{"formula": "Be2TeSe", "sg": "I-42d", "xc": "r2SCAN with independent particles and HSE06's gap, at long wavelengths", "long-wavelength birefringence in the independent-particle approximation": 0.003, "zero-frequency IPA refractive index n(0)": 2.51}
{"formula": "scandium indium nitride (ScInN2)", "sg": "Pna2_1, orthorhombic", "xc": "r2SCAN with independent particles and HSE06's gap, at long wavelengths", "long-wavelength birefringence in the independent-particle approximation": 0.035, "zero-frequency IPA refractive index n(0)": 2.38}
{"formula": "CaCuGe2O6", "sg": "C2/c, monoclinic", "xc": "r2SCAN+U with independent particles and r2SCAN+U's gap, at long wavelengths", "long-wavelength birefringence in the independent-particle approximation": 0.069, "zero-frequency IPA refractive index n(0)": 1.93}
{"formula": "MnZrO3", "sg": "R3c", "xc": "r2SCAN with independent particles and HSE06's gap, at long wavelengths", "long-wavelength birefringence in the independent-particle approximation": 0.050, "zero-frequency IPA refractive index n(0)": 2.06}
{"formula": "ScCrOSe2", "sg": "Pnma, orthorhombic", "xc": "an independent-particle absorption spectrum (r2SCAN, shifted to HSE06's gap)", "long-wavelength birefringence in the independent-particle approximation": 0.284, "difference in optical absorption threshold between polarizations [eV]": 0.09, "zero-frequency IPA refractive index n(0)": 3.10, "independent-particle electronic dielectric constant": 9.62, "maximum theoretical power conversion efficiency (PCE) of a solar absorber layer 50 nm thick [%]": 13.4, "calculated optical absorption edge minus bandgap [eV]": 0.44}
{"formula": "CdZn3Se4", "sg": "P-43m", "xc": "r2SCAN with independent particles and HSE06's gap, at long wavelengths", "long-wavelength birefringence in the independent-particle approximation": 0.000, "zero-frequency IPA refractive index n(0)": 2.47}
{"formula": "AuPS4", "sg": "P-1, triclinic", "xc": "r2SCAN with independent particles and HSE06's gap, at long wavelengths", "long-wavelength birefringence in the independent-particle approximation": 0.715, "zero-frequency IPA refractive index n(0)": 2.48}
{"formula": "CuGePS", "sg": "Pca2_1, orthorhombic", "xc": "r2SCAN+rVV10 with independent particles and HSE06's gap, at long wavelengths", "long-wavelength birefringence in the independent-particle approximation": 0.125, "zero-frequency IPA refractive index n(0)": 3.22}
{"formula": "delafossite CuFeO2", "sg": "R-3m", "xc": "r2SCAN+U with independent particles and r2SCAN+U's gap, at long wavelengths", "long-wavelength birefringence in the independent-particle approximation": 0.143, "zero-frequency IPA refractive index n(0)": 2.60}
{"formula": "SbAsTe3", "sg": "C2/m, monoclinic", "xc": "an independent-particle absorption spectrum (r2SCAN+rVV10, shifted to G0W0's gap)", "long-wavelength birefringence in the independent-particle approximation": 0.984, "difference in optical absorption threshold between polarizations [eV]": 0.13, "zero-frequency IPA refractive index n(0)": 5.27, "independent-particle electronic dielectric constant": 27.72, "maximum theoretical power conversion efficiency (PCE) of a solar absorber layer 100 nm thick [%]": 18.9, "calculated optical absorption edge minus bandgap [eV]": 0.23}
{"formula": "cesium molybdenum bromide (Cs3Mo2Br9)", "sg": "P6_3/mmc, hexagonal", "xc": "r2SCAN+U+rVV10 with independent particles and r2SCAN+U+rVV10's gap, at long wavelengths", "long-wavelength birefringence in the independent-particle approximation": 0.020, "zero-frequency IPA refractive index n(0)": 1.97}
{"formula": "In2Si2O7", "sg": "C2/m, monoclinic", "xc": "r2SCAN with independent particles and HSE06's gap, at long wavelengths", "long-wavelength birefringence in the independent-particle approximation": 0.064, "zero-frequency IPA refractive index n(0)": 1.74}
{"formula": "Al2SiTe", "sg": "I-42d, tetragonal", "xc": "r2SCAN+rVV10 with independent particles and HSE06's gap, at long wavelengths", "long-wavelength birefringence in the independent-particle approximation": 0.020, "zero-frequency IPA refractive index n(0)": 3.07}
{"formula": "Bi2Si3O9", "sg": "P6_3/m, hexagonal", "xc": "r2SCAN with independent particles and HSE06's gap, at long wavelengths", "long-wavelength birefringence in the independent-particle approximation": 0.037, "zero-frequency IPA refractive index n(0)": 1.80}
{"formula": "hafnium zirconium nitride (HfZr2N4)", "sg": "Cmcm, orthorhombic", "xc": "r2SCAN with independent particles and HSE06's gap, at long wavelengths", "long-wavelength birefringence in the independent-particle approximation": 0.398, "zero-frequency IPA refractive index n(0)": 3.16}
{"formula": "CaSn4Te5", "sg": "R-3m", "xc": "r2SCAN+rVV10 with independent particles and HSE06's gap, at long wavelengths", "long-wavelength birefringence in the independent-particle approximation": 0.329, "zero-frequency IPA refractive index n(0)": 4.99}
{"formula": "protactinium tantalum oxide (PaTaO5)", "sg": "C2/c, monoclinic", "xc": "r2SCAN with independent particles and HSE06's gap, at long wavelengths", "long-wavelength birefringence in the independent-particle approximation": 0.128, "zero-frequency IPA refractive index n(0)": 2.11}
{"formula": "AgIn2SbTe2", "sg": "I-4m2", "xc": "r2SCAN with independent particles and HSE06's gap, at long wavelengths", "long-wavelength birefringence in the independent-particle approximation": 0.035, "zero-frequency IPA refractive index n(0)": 3.23}
{"formula": "lithium manganese tin oxide (LiMnSnO4)", "sg": "Imma, orthorhombic", "xc": "r2SCAN+U with independent particles and r2SCAN+U's gap, at long wavelengths", "long-wavelength birefringence in the independent-particle approximation": 0.202, "zero-frequency IPA refractive index n(0)": 2.06}
{"formula": "ZnIn2SnP4", "sg": "I-42m", "xc": "r2SCAN+rVV10 with independent particles and HSE06's gap, at long wavelengths", "long-wavelength birefringence in the independent-particle approximation": 0.011, "zero-frequency IPA refractive index n(0)": 3.08}
{"formula": "InSe3", "sg": "P1", "xc": "r2SCAN with independent particles and HSE06's gap, at long wavelengths", "long-wavelength birefringence in the independent-particle approximation": 0.397, "zero-frequency IPA refractive index n(0)": 2.90}
{"formula": "Na-In-Sn compound NaInSn2", "sg": "P2_12_12_1, orthorhombic", "xc": "an independent-particle absorption spectrum (r2SCAN, shifted to HSE06's gap)", "long-wavelength birefringence in the independent-particle approximation": 0.147, "difference in optical absorption threshold between polarizations [eV]": 0.22, "zero-frequency IPA refractive index n(0)": 4.59, "independent-particle electronic dielectric constant": 21.02, "calculated optical absorption edge minus bandgap [eV]": 0.28}
{"formula": "magnesium mercury cadmium telluride (MgHg2CdTe4)", "sg": "I-42m, tetragonal", "xc": "r2SCAN+rVV10 with independent particles and G0W0's gap, at long wavelengths", "long-wavelength birefringence in the independent-particle approximation": 0.020, "zero-frequency IPA refractive index n(0)": 2.84}
{"formula": "copper magnesium vanadium oxide (CuMg2V2O8)", "sg": "P2_1/c, monoclinic", "xc": "r2SCAN+U with independent particles and r2SCAN+U's gap, at long wavelengths", "long-wavelength birefringence in the independent-particle approximation": 0.137, "zero-frequency IPA refractive index n(0)": 2.20}
{"formula": "A-site-ordered perovskite LaCu3Cr4O12", "xc": "r2SCAN+U with independent particles and r2SCAN+U's gap, at long wavelengths", "long-wavelength birefringence in the independent-particle approximation": 0.000, "zero-frequency IPA refractive index n(0)": 3.77}
{"formula": "Al2AsP", "sg": "P-4m2, tetragonal", "xc": "r2SCAN with independent particles and HSE06's gap, at long wavelengths", "long-wavelength birefringence in the independent-particle approximation": 0.006, "zero-frequency IPA refractive index n(0)": 2.76}
{"formula": "ilmenite-type ZnTiO3", "sg": "R-3, rhombohedral", "xc": "r2SCAN+rVV10 with independent particles and HSE06's gap, at long wavelengths", "long-wavelength birefringence in the independent-particle approximation": 0.148, "zero-frequency IPA refractive index n(0)": 2.20}
{"formula": "Ca3In2O6", "sg": "Pbam", "xc": "r2SCAN with independent particles and HSE06's gap, at long wavelengths", "long-wavelength birefringence in the independent-particle approximation": 0.041, "zero-frequency IPA refractive index n(0)": 1.93}
{"formula": "pseudowollastonite-type SrGeO3", "sg": "C2/c", "xc": "r2SCAN with independent particles and HSE06's gap, at long wavelengths", "long-wavelength birefringence in the independent-particle approximation": 0.072, "zero-frequency IPA refractive index n(0)": 1.68}
{"formula": "pseudobrookite Fe2TiO5", "xc": "r2SCAN+U with independent particles and r2SCAN+U's gap, at long wavelengths", "long-wavelength birefringence in the independent-particle approximation": 0.010, "zero-frequency IPA refractive index n(0)": 2.35, "expt.": "refractive index = 2.39 (pseudobrookite, at 589 nm)"}
{"formula": "mercury tungsten oxide (Hg2WO4)", "sg": "C2/c, monoclinic", "xc": "r2SCAN with independent particles and HSE06's gap, at long wavelengths", "long-wavelength birefringence in the independent-particle approximation": 0.410, "zero-frequency IPA refractive index n(0)": 2.33}
{"formula": "K2HgGeTe4", "sg": "I-42m", "xc": "r2SCAN with independent particles and HSE06's gap, at long wavelengths", "long-wavelength birefringence in the independent-particle approximation": 0.368, "zero-frequency IPA refractive index n(0)": 2.72}